DFT results

Within DFT (r2SCAN), Na4NpO5 [I4/m] is found to have an electron density of states mass of 22 m_e, an effective density of conduction states at 300 K of 2.5e+21 per cm³, a distance to the next conduction band of its spin of 0.00 eV, a hole density of states mass of 40 m_e, an effective density of valence states at 300 K of 6.4e+21 per cm³ and a distance to the next valence band of its spin of 0.00 eV.
Tl6UO12 [R-3] was studied in DFT (r2SCAN), where its electron density of states mass equals 0.33 m_e, its effective density of conduction states at 300 K equals 4.8e+18 per cm³, its distance to the next conduction band equals 1.56 eV, its hole mass equals 2.4 m_e, its hole density of states mass equals 5.0 m_e and its effective density of valence states at 300 K equals 2.8e+20 per cm³.
C8H17NO8 [P-1] was studied in r2SCAN+rVV10, where its electron density of states mass equals 11 m_e, its effective density of conduction states at 300 K equals 9.5e+20 per cm³, its distance to the next conduction band equals 0.39 eV, its hole mass equals 5.8 m_e, its hole density of states mass equals 11 m_e and its effective density of valence states at 300 K equals 9.5e+20 per cm³.
Within r2SCAN+U, C2CdMnO6 [R-3] is found to have an electron density of states mass of 1.1 m_e, an effective density of conduction states at 300 K of 2.8e+19 per cm³, a distance to the next conduction band of its spin of 1.05 eV, a hole mass of 6.9 m_e, a hole density of states mass of 12 m_e and an effective density of valence states at 300 K of 1e+21 per cm³.
Within DFT (r2SCAN), CaO12Pu3Rb4 [Im-3m] is found to have an electron density of states mass of 11 m_e, an effective density of conduction states at 300 K of 8.6e+20 per cm³, a distance to the next conduction band of its spin of 0.00 eV, a distance to the conduction bottom of the other spin of 1.10 eV, a hole mass of 1.3 m_e and a hole density of states mass of 1.2 m_e.
Within r2SCAN+rVV10, As3Ba8Cl4Rh [R-3m] is found to have an electron density of states mass of 2.0 m_e, an effective density of conduction states at 300 K of 7.1e+19 per cm³, a distance to the next conduction band of 0.00 eV, a hole mass of 4.3 m_e, a hole density of states mass of 11 m_e and an effective density of valence states at 300 K of 8.9e+20 per cm³.
AsCaClO2 [P21/m] was studied in DFT (r2SCAN), where its electron density of states mass equals 2.3 m_e, its effective density of conduction states at 300 K equals 8.8e+19 per cm³, its distance to the next conduction band equals 0.66 eV, its hole mass equals 1.7 m_e, its hole density of states mass equals 2.7 m_e and its effective density of valence states at 300 K equals 1.1e+20 per cm³.
Within r2SCAN+U+rVV10, CrF3·3H2O [R3m] is found to have an electron density of states mass of 7.5 m_e, an effective density of conduction states at 300 K of 5.1e+20 per cm³, a distance to the next conduction band of its spin of 0.00 eV, a distance to the conduction bottom of the other spin of 0.70 eV, a hole mass of 17 m_e and a hole density of states mass of 11 m_e.
Cs4F12Mg3Sr [R-3m] was studied in DFT (r2SCAN), where its electron density of states mass equals 0.46 m_e, its effective density of conduction states at 300 K equals 7.8e+18 per cm³, its distance to the next conduction band equals 1.32 eV, its hole mass equals 41 m_e, its hole density of states mass equals 17 m_e and its effective density of valence states at 300 K equals 1.7e+21 per cm³.
Within r2SCAN+rVV10, NbF5 (niobium pentafluoride) [C2/m] is found to have an electron density of states mass of 6.7 m_e, an effective density of conduction states at 300 K of 4.3e+20 per cm³, a distance to the next conduction band of 0.26 eV, a hole mass of 35 m_e, a hole density of states mass of 33 m_e and an effective density of valence states at 300 K of 4.9e+21 per cm³.
BaCuLaO6Ru [P1] was studied in DFT (r2SCAN), where its electron density of states mass equals 4.9 m_e, its effective density of conduction states at 300 K equals 2.7e+20 per cm³, its distance to the next conduction band of its spin equals 0.41 eV, its hole mass equals 2.7 m_e, its hole density of states mass equals 6.4 m_e and its effective density of valence states at 300 K equals 4.1e+20 per cm³.
Within r2SCAN+rVV10, Cl8CsH2P [P-1] is found to have an electron density of states mass of 2.5 m_e, an effective density of conduction states at 300 K of 9.8e+19 per cm³, a distance to the next conduction band of 3.33 eV, a hole mass of 9.3 m_e, a hole density of states mass of 9.0 m_e and an effective density of valence states at 300 K of 6.7e+20 per cm³.
U2O5 (diuranium pentoxide) [C2/c] was studied in r2SCAN+U, where its electron density of states mass equals 4.0 m_e, its effective density of conduction states at 300 K equals 2e+20 per cm³, its distance to the next conduction band of its spin equals 0.07 eV, its distance to the conduction bottom of the other spin equals 0.17 eV, its hole density of states mass equals 20 m_e and its effective density of valence states at 300 K equals 2.3e+21 per cm³.
C12H15NOS [P-1] was studied in r2SCAN+rVV10, where its electron density of states mass equals 3.7 m_e, its effective density of conduction states at 300 K equals 1.8e+20 per cm³, its distance to the next conduction band equals 0.21 eV, its hole mass equals 7.1 m_e, its hole density of states mass equals 8.5 m_e and its effective density of valence states at 300 K equals 6.2e+20 per cm³.
CsCl-type silver fluoride was studied in HSE06 + spin-orbit coupling, where its electron density of states mass equals 0.36 m_e, its effective density of conduction states at 300 K equals 5.4e+18 per cm³, its hole mass equals 3.0 m_e, its hole density of states mass equals 4.3 m_e and its effective density of valence states at 300 K equals 2.2e+20 per cm³.
BaSe4SrTi [P21/m] was studied in r2SCAN+rVV10, where its electron density of states mass equals 2.7 m_e, its effective density of conduction states at 300 K equals 1.1e+20 per cm³, its distance to the next conduction band equals 0.15 eV, its hole mass equals 1.0 m_e, its hole density of states mass equals 3.4 m_e and its effective density of valence states at 300 K equals 1.6e+20 per cm³.